Calculated properties

formula; symmetry; system; functional; remark; γ_surf [J/m2]; lab value
Mg2Mn2Al4Mo3O16(10-10) surface; P63mc; -; r2SCAN; -; 1.6; -
GdNbO3; Pca21; (221) surface; r2SCAN; may be polar; 1.6; -
GeSbTe(01-13) surface; P3m1; -; r2SCAN; -; 0.3; -
ordered Sc0.2Al0.8N(11-20) surface; R3m; -; r2SCAN; -; 1.9; -
Sn4O7F; Imm2; (001) surface; r2SCAN; -; 0.6; -
V6IrSi(211) surface; P-4m2; -; r2SCAN; -; 3.0; -
Pb4Sn2TaAsO13(011) surface; C2; -; r2SCAN; -; 0.9; -
Hf2O(201) surface; Pnnm; -; r2SCAN; -; 2.1; -
MgZnSiO4; Pnma; (121) surface; r2SCAN; -; 1.3; -
Re2OsC; P-6m2; (10-10) surface; r2SCAN; -; 3.7; -
Fe2Ni3Cu(100) surface; Cmmm; -; r2SCAN; -; 2.2; -
Fe3Cu3Zn2; P4/mmm; (110) surface; r2SCAN; -; 1.7; -
Ni3Ga3Si4; Im-3m; (211) surface, no spin; r2SCAN; -; 1.0; -
vanadium(IV) oxide(11-1) surface; P21/c; -; r2SCAN; -; 0.7; -
Co4PtGa5(110) surface; P4/m; -; r2SCAN; -; 1.7; -
W5Al3(001) surface; P4/mmm; -; r2SCAN; -; 2.5; -
ScNb; Pm-3m; (310) surface; r2SCAN; perhaps lowered by a distortion; 1.6; -
Mg4Zr13O30; P-1; (2-21) surface; r2SCAN; -; 1.1; -
Ca4Y2Pb2CO(110) surface; P4/mmm; -; r2SCAN; -; 1.1; -
Lu4C3(100) surface; I-43d; -; r2SCAN; may be polar; 1.9; -
NaCl-type lanthanum monoxide(100) surface; -; -; r2SCAN; -; 0.8; -
TiNiSb(111) surface; F-43m; ISPIN = 1; LDA; -; 1.4; -
Sc2S3; P63/m; (10-10) surface; r2SCAN; -; 0.4; -
Ba2AgF8; Immm; (015) surface; r2SCAN; perhaps lowered by a distortion; 0.4; -
Ca2Pt3In; R-3m; (01-15) surface; PBEsol; -; 1.2; -
LiCaLuMg13Se15S(0001) surface; R3m; -; r2SCAN; may be polar; 0.3; -
CrB-type strontium monogermanide(010) surface; -; -; r2SCAN+rVV10; -; 0.5; -
diboron trioxide-II(010) surface; -; -; r2SCAN; -; 0.6; B2O3 (phase not stated): mean surface energy = 0.096 J/m² (solid)
magnesium heptaboride(010) surface; Imma; -; r2SCAN; -; 2.0; -
YRu2Si2(001) surface; I4/mmm; another cut of the same face; r2SCAN+rVV10; -; 1.9; -
Sb3AsO6(110) surface; P21; -; r2SCAN+rVV10; -; 0.2; -
CuNbO3(02-21) surface; R-3c; -; r2SCAN; -; 0.8; -